First-principles data

Compound; System; Functional; H-O distance (shorter forming bond) [Å]; H-O Mayer bond order (shorter forming bond); H-O distance (longer forming bond) [Å]; H-O Mayer bond order (longer forming bond)
transition state of the gas-phase reaction MoO2Br2 + HOSiH2OSiH2OH → MoO(OSiH2OSiH2OH)(OH)Br2; "singlet path; path: proton relay through the neighboring OH; second reactant: a molecular model of a pair of neighbouring silanols; surface modeled: silica"; ωB97X-D3(BJ); 1.02; 0.82; 1.35; 0.31